tetragonal zirconium orthogermanate (ZrGeO4) (space group I41/a, tetragonal), uniaxial [001] strain of +0.75% | PBEsol | average electron effective mass 0.86 m_e